Simulation summary

cubic Mo (molybdenum) in Im$\bar{3}$m, interstitial B paired with interstitial H, 108-site supercell, B–H distance 2.41 Å, 2 shared host neighbors, B coordinated by 6 Mo and H by 4 Mo / PBEsol on rescaled r2SCAN geometries (remark: not checked against measurements) / pair binding energy (positive when binding is favorable) 0.066 eV
Ru in P63/mmc, Si-H pair (Si on Ru's site and interstitial H), 96-site supercell / RPBE on rescaled r2SCAN geometries (remark: not checked against measurements) / binding energy of the lowest-energy configuration found (positive = attractive) 0.037 eV
NiSi in Pnma, As-F pair (As on Si's site and F off-centre on a vacant Si site), MnP type structure, 96-site supercell / PBEsol on rescaled r2SCAN geometries (remark: not checked against measurements; may include binding to the vacancy beside F; the interaction reaches far, so further shells and periodic images may matter) / binding energy of the lowest-energy configuration found (positive = attractive) 0.299 eV
cubic Al (aluminium) in Fm$\bar{3}$m, Ti-F complex (substitutional Ti and off-center substitutional F on two Al sites), 108-site supercell, pair separation 3.52 Å, lattice-site separation 3.99 Å, 2 common host neighbors, F coordinated by 3 Al / RPBE on rescaled r2SCAN geometries (remark: the same calculation in r2SCAN missed its lab check on indium's pairs in Cu and Ag; may include binding to the vacancy beside F; the interaction reaches far, so further shells and periodic images may matter; may not be converged with the k-mesh) / pair binding energy (positive when binding is favorable) 0.087 eV
cubic Cu (copper) in Fm$\bar{3}$m, substitutional-interstitial Co-C pair (Co on the Cu site), 108-site supercell, pair separation 3.11 Å, 3 common host neighbors, C coordinated by 6 Cu / DFT-r2SCAN (remark: not checked against measurements; a lower filling of the d orbitals may be missing) / pair binding energy (positive when binding is favorable) -0.036 eV